Formula; Symmetry; Method; Calculated absolute deviation of the optical gap from 4.4 eV [eV]
ZrNCl; #198; derived from G0W0 with the Bethe-Salpeter equation (from r2SCAN); 1.13